Calculated properties

In5PAs4 (space group Imm2) was studied in GFN1-xTB (tight binding) (remark: without LO-TO splitting), where its highest-frequency Γ mode without LO–TO splitting equals 331 cm^-1.

VMo4 (space group R-3m) was studied in r2SCAN+SOC, where its atomic volume equals 15 Å3/atom.